Calculated properties

cyclopentadienyl (Cp) adlayer on Ir(211), in-plane cell area 1.09 nm²
functional: optB88-vdW//rev-vdW-DF2
remark: not checked against measurements
ΔEf per adsorbate at 0.9 nm^-2 vs. CH₄(g) and H₂(g), mean: 3.28 eV
ΔEf per adsorbate at 1.8 nm^-2 vs. CH₄(g) and H₂(g), mean: 3.39 eV
ΔEf per adsorbate at 2.7 nm^-2 vs. CH₄(g) and H₂(g), mean: 3.64 eV
ΔEf per adsorbate at 3.7 nm^-2 vs. CH₄(g) and H₂(g), mean: 4.22 eV

an adlayer of OH on Sc/Si-terminated ScSi(010) (axes c < a < b), 1.16 nm² cell
functional: r2SCAN+rVV10//rev-vdW-DF2
remark: not checked against measurements; the surface itself rearranges; may be far too high, as forms that rebuild the surface were set aside
ΔEf per adsorbate at 14.6 nm^-2 vs. H₂O(g) and H₂(g), mean: -1.48 eV
ΔEf per adsorbate at 15.5 nm^-2 vs. H₂O(g) and H₂(g), mean: -1.38 eV

an adlayer of CH3O on Si-terminated C54-TiSi2(111), 1.36 nm² cell
functional: rev-vdW-DF2
remark: not checked against measurements; the surface itself rearranges; at best metastable in rev-vdW-DF2; may be far too high, as forms that rebuild the surface were set aside
adsorbate formation energy, averaged over all adsorbates at 12.5/nm², with respect to CH₄(g), H₂O(g) and H₂(g): 0.57 eV
adsorbate formation energy, averaged over all adsorbates at 13.2/nm², with respect to CH₄(g), H₂O(g) and H₂(g): 0.78 eV

Si-terminated HfSi(210) (lattice parameters b < c < a) covered with atomic hydrogen, in-plane cell area 1.07 nm²
functional: r2SCAN+rVV10//rev-vdW-DF2
remark: not checked against measurements
average formation energy per adsorbed species at 16.8 per square nanometre, relative to H₂ in the gas phase: -0.15 eV
average formation energy per adsorbed species at 20.6 per square nanometre, relative to H₂ in the gas phase: -0.08 eV

an adlayer of CN on Si-terminated IrSi(011) (axes b < a < c), 1.57 nm² cell
functional: optB88-vdW//rev-vdW-DF2
remark: not checked against measurements
adsorbate formation energy, averaged over all adsorbates at 0.6/nm², with respect to CH₄(g), NH₃(g) and H₂(g): 2.27 eV
adsorbate formation energy, averaged over all adsorbates at 2.5/nm², with respect to CH₄(g), NH₃(g) and H₂(g): 2.21 eV
adsorbate formation energy, averaged over all adsorbates at 5.1/nm², with respect to CH₄(g), NH₃(g) and H₂(g): 2.28 eV
adsorbate formation energy, averaged over all adsorbates at 10.2/nm², with respect to CH₄(g), NH₃(g) and H₂(g): 2.60 eV

N(CH₃)₂ adsorbate layer on the Al-terminated (110) surface of γ-TiAl, in-plane cell area 1.37 nm²
functional: optB88-vdW//rev-vdW-DF2
remark: not checked against measurements; the surface itself rearranges
adsorbate formation energy, averaged over all adsorbates at 6.6/nm², with respect to CH₄(g), NH₃(g) and H₂(g): 1.63 eV

H adlayer on the mixed Si/Ti-terminated Ti₅Si₃(0001) surface, in-plane cell area 1.44 nm²
functional: r2SCAN+rVV10//rev-vdW-DF2
remark: not checked against measurements; lies above a mixture of thinner and denser layers in rev-vdW-DF2; run without spin, with rev-vdW-DF2's change with spin added
average formation energy per adsorbed species at 8.3 per square nanometre, relative to H₂ in the gas phase: -0.63 eV
average formation energy per adsorbed species at 12.5 per square nanometre, relative to H₂ in the gas phase: -0.49 eV

overlayer of CHC on the Mo/N-terminated (001) surface of β-Mo₂N, in-plane cell area 1.08 nm²
functional: r2SCAN+rVV10//rev-vdW-DF2
remark: not checked against measurements
ΔEf per adsorbate at 9.3 nm^-2 vs. CH₄(g) and H₂(g), mean: 3.32 eV

SiF adsorbed on Mo(321), in-plane cell area 1.11 nm²
functional: optB88-vdW//rev-vdW-DF2
remark: at best metastable in rev-vdW-DF2; a forced packing, past saturation
adsorbate formation energy, averaged over all adsorbates at 12.6/nm², with respect to HF(g), SiH₄(g) and H₂(g): -2.11 eV

C adlayer on the mixed Al/Rh-terminated RhAl(110) surface, in-plane cell area 1.01 nm²
functional: rev-vdW-DF2
remark: not checked against measurements; the surface itself rearranges; at best metastable in rev-vdW-DF2
ΔEf per adsorbate at 7.9 nm^-2 vs. CH₄(g) and H₂(g), mean: 3.30 eV
ΔEf per adsorbate at 10.9 nm^-2 vs. CH₄(g) and H₂(g), mean: 3.46 eV
ΔEf per adsorbate at 11.9 nm^-2 vs. CH₄(g) and H₂(g), mean: 3.56 eV

SiH adsorbed on Ru(101̄1), in-plane cell area 0.93 nm²
functional: RPBE//rev-vdW-DF2
ΔEf per adsorbate at 1.1 nm^-2 vs. SiH₄(g) and H₂(g), mean: -1.97 eV
ΔEf per adsorbate at 4.3 nm^-2 vs. SiH₄(g) and H₂(g), mean: -1.90 eV
ΔEf per adsorbate at 7.6 nm^-2 vs. SiH₄(g) and H₂(g), mean: -1.83 eV
ΔEf per adsorbate at 8.6 nm^-2 vs. SiH₄(g) and H₂(g), mean: -1.71 eV
ΔEf per adsorbate at 9.7 nm^-2 vs. SiH₄(g) and H₂(g), mean: -1.63 eV
ΔEf per adsorbate at 11.9 nm^-2 vs. SiH₄(g) and H₂(g), mean: -1.44 eV

(CH₃)₃CN* adlayer on ε-TaN(101̄1) (N termination), in-plane cell area 1.12 nm²
functional: r2SCAN+rVV10//rev-vdW-DF2
remark: not checked against measurements; a forced packing, past saturation
adsorbate formation energy, averaged over all adsorbates at 4.5/nm², with respect to CH₄(g), NH₃(g) and H₂(g): 2.39 eV